{"formula": "H/Si(111) at a coverage of one H on every top-layer Si atom", "case": "etch step (*Si)SiH2Cl + HCl(g) → *SiH + SiH2Cl2(g) (HCl breaking the last Si-Si back bond), 1.15 nm² cell", "xc": "r2SCAN+rVV10", "barrier ZPE correction (referenced to the adsorbed initial state) [eV]": -0.04, "zero-point vibrational energy (ZPVE) contribution to the transition state energy relative to isolated reactants [eV]": -0.01, "zero-point vibrational energy (ZPVE) correction to the pre-reaction adsorption energy [eV]": 0.03, "change in zero-point energy from isolated reactants to isolated products [eV]": 0.06}